DFT results

noncrystalline SiO₂ surface with 4.1 OH per 100 Å², etch step (*O)2Si(OH)2 + H2O(g) + H2O(g) → (*O)Si(OH)3 + *OH + H2O(g) (H2O breaking the Si-O back bond, with a second H2O as the proton's relay; once the site has reacted with 1 H2O), four-coordinate Si site, Si-O = 1.61/1.63/1.63/1.63 Å in the initial state, 1.63 Å bond dissociates, 1.45 nm² periodic cell
functional: HSE06-D3(BJ)//r²SCAN+rVV10 with a CCSD(T) cluster correction
remark: r2SCAN+rVV10 missed its lab check on barriers; a barrierless path may exist; one patch of a glass that a learned potential made; one site of one small amorphous model; the surface is metastable, as it has a lower form
activation barrier (from the adsorbed state): 1.54 eV
transition-state energy (relative to the separated reactants): 0.25 eV
reverse barrier (from the adsorbed products): 0.92 eV

H-terminated Si(001)-(2×1) under +1.5% biaxial strain, reaction PH3(g) + H* → PH2* + H2(g) (exchange with a surface group; the two bonds swap partners) at a surface Si atom, periodic surface cell, 2.44 nm²
functional: ωB97M-V//r²SCAN+rVV10 with a CCSD(T) cluster correction
remark: not checked against measurements
activation barrier (from the adsorbed state): 2.59 eV
transition-state energy (relative to the separated reactants): 2.29 eV
reverse barrier (from the adsorbed products): 2.57 eV
overall barrier (largest rise from any state to a later one, desorption included): 2.59 eV

non-crystalline HfO₂ with 6.7 surface OH groups per square nanometer, reaction O-H* + MoO2Br2 → O-MoOBr2(OH)*, simulation cell cross-section 1.19 nm²
functional: HSE06-D3(BJ)//r²SCAN+rVV10
remark: r2SCAN+rVV10 missed its lab check on barriers; one patch of a glass that a learned potential made
activation barrier (from the adsorbed state): 0.34 eV
transition-state energy (relative to the separated reactants): -1.72 eV

fluorinated α-Al₂O₃ (0001) surface with an F coverage of 15.3 nm⁻², ligand transfer F* + AlCl(CH3)2 → CH3* + AlFCl(CH3), which hands CH3 to a top Al atom (originally bonded to 3 O and 3 F), 1.37 nm^2 surface supercell
functional: rev-vdW-DF2//r²SCAN+rVV10
remark: r2SCAN+rVV10 missed its lab check on barriers; a surface atom is also pulled from its site
activation barrier (from the adsorbed state): 1.66 eV
transition-state energy (relative to the separated reactants): 1.32 eV
reverse barrier (from the adsorbed products): 0.89 eV

β-phase Si₃N₄(0001) covered by 6.0 OH and 6.0 NH per nm², reaction O-H* + MoCl5 → O-MoCl4* + HCl, simulation cell cross-section 1.50 nm²
functional: optB88-vdW//r²SCAN+rVV10
remark: r2SCAN+rVV10 missed its lab check on barriers; a higher saddle may lie on the way; includes a surface proton's move; the slab has a lower form
activation barrier (from the adsorbed state): 1.62 eV

Cl-covered Si(001)-2×1, strained by +1.5% in its plane, reaction Ge (second layer) + Si (top layer) → Ge (top layer) + Si (second layer) (direct exchange between the top two layers; the two bonded atoms swap places directly, with no adatom or vacancy to help), 2.44 nm² cell
functional: r²SCAN+rVV10
remark: not checked against measurements
activation barrier: 3.52 eV
reverse barrier: 3.17 eV

otherwise uncovered (112̄0) surface of GaN, reaction NH3(g) + C2H5* → NH2* + C2H6(g) (exchange with a surface group; the molecule's H atom bonds to the surface group's C atom, and the rest of the molecule stays on the surface) at a surface Ga atom, H bonded to a neighbouring N, A = 1.14 nm² per cell
functional: HSE06-D3(BJ)//r²SCAN+rVV10
remark: not checked against measurements
activation barrier (from the adsorbed state): 1.89 eV
transition-state energy (relative to the separated reactants): 0.43 eV
reverse barrier (from the adsorbed products): 1.30 eV

bare W(110) slab, reaction C5H7O2* + H2 → Hacac + H* at a full inhibitor layer of acetylacetone (enol) (bound by Hacac → C5H7O2* + ½ H2; 2.7 per nm²), simulation cell cross-section 1.48 nm²
functional: optB88-vdW//r²SCAN+rVV10
remark: r2SCAN+rVV10 missed its lab check on layers' densities and losses
activation barrier (from the adsorbed state): 0.70 eV
transition-state energy (relative to the separated reactants): 0.63 eV
largest barrier from a minimum on the path itself: 1.62 eV
reaction energy (from the separated reactants to the adsorbed products): -0.09 eV
reaction energy (from the separated reactants to the separated products): 2.12 eV
desorption energy of the gaseous product: 2.21 eV